Simulation summary

At the DFT (PBEsol) level, the band of the O-H stretch of OH bonded to Hf and Sn (one mode per cell) at the reacting site after the step Sn-O-H* + HfCl4 → Sn-O-HfCl3* + HCl (earlier: SnCl4 binds at O-H and loses Cl as HCl, then H2O replaces the grafted group's Cl with OH, releasing HCl (three times)) on SiO2(101) (α-cristobalite, 4.9 single silanols/nm²) (lateral cell size 1.6 nm²) (remark: not checked against measurements; the product may have lower forms) shows an I_IR per cell (E ⊥ surface) of 0.2 km/mol.